{"compound": "formation of 2 OH* from H2O2* on Mo(110) with acac preadsorbed at an areal density of 2.3 nm⁻²", "system": "1.75 nm² cell, acac: acetylacetonate", "method": "optB88-vdW//rev-vdW-DF2", "remark": "the same calculation in rev-vdW-DF2 missed its lab check on clean surfaces' barriers; the layer has a lower arrangement that the search missed; no saddle, as the path falls straight to the products; a reactant or product has no intact minimum", "maximum energy along the proposed reaction path, relative to the gas-phase reactant [eV]": -0.96}
{"compound": "breakdown of Al(CH3)3* into Al(CH3)2* and CH3* on an Ru(10-15) surface carrying a preadsorbed Al layer of 5.9 atoms per nm²", "system": "slab cell with a surface area of 1.35 nm²", "method": "optB88-vdW//rev-vdW-DF2", "remark": "the same calculation in rev-vdW-DF2 missed its lab check on clean surfaces' barriers; no saddle, as the path falls straight to the products; further bonds break past the saddle", "maximum energy along the proposed reaction path, relative to the gas-phase reactant [eV]": -1.69}
{"compound": "AlH(CH3)2* dissociation to AlH(CH3)* + CH3* on Co-precovered CoAl(110) (Al/Co termination, 17.6 Co adatoms nm⁻²)", "system": "slab cell with a surface area of 0.91 nm²", "method": "rev-vdW-DF2", "remark": "this method missed its lab check on clean surfaces' barriers; a lower path, on which other bonds change too, may exist; no saddle, as the path falls straight to the products; a reactant or product has no intact minimum; further bonds break past the saddle", "maximum energy along the proposed reaction path, relative to the gas-phase reactant [eV]": -1.64}
{"compound": "Al(CH3)2Cl* → Al(CH3)Cl* + CH3* on Al3Ti(110) with Al termination and a CH3CH(CH3)O precoverage of 3.6 per nm²", "system": "slab cell with a surface area of 1.4 nm²", "method": "optB88-vdW//rev-vdW-DF2", "remark": "the same calculation in rev-vdW-DF2 missed its lab check on clean surfaces' barriers; the layer rearranges into a higher form than its reference, and a lower one may exist; no saddle, and the path may rise further", "maximum energy along the proposed reaction path, relative to the gas-phase reactant [eV]": -0.64}